First-principles data

compound, symmetry, system, theory, remark, result
CCl2F2, "Fdd2, no. 43", -, HSE06, -, calculated electronic band gap 7.3 eV
SrRh2B2, "Fddd, no. 70", temperature: 1600, PET-MAD, -, "difference between the highest and lowest coefficients of linear thermal expansion along the lattice axes over 300–1600 K, from molecular dynamics with a universal machine-learning interatomic potential 9.4 ppm/°C"
BaPtAl6, "Imm2, no. 44", "neutral vacancy on the barium sublattice (V_Ba), Ba-rich regime", r2SCAN, -, energy of formation 3.1 eV
GdV2O4, "Pnma, no. 62", -, r2SCAN, -, ΔEf -2.9 eV/atom
InRe4C14O14I3, P-1, (101) surface, r²SCAN+rVV10, perhaps lowered by a distortion, specific surface energy 0.1 J m-2
Tl2Zr3Te6, "C2/m, no. 12", -, r²SCAN+rVV10, -, ΔEf -0.9 eV/atom
HoY3Fe4Ge8O28, "P1, no. 1", interstitial carbon atom (C_i), r²SCAN+U, with the framework broken, C binding energy (one added atom) -3.12 eV
Zr3SnO8, "P-43m, no. 215", -, G₀W₀@r²SCAN (with r²SCAN's spin-orbit coupling added), -, smallest direct bandgap in single-shot GW (G₀W₀) with spin–orbit effects 6.12 eV; calculated minimum direct gap minus fundamental gap from G0W0 with spin-orbit coupling 0.05 eV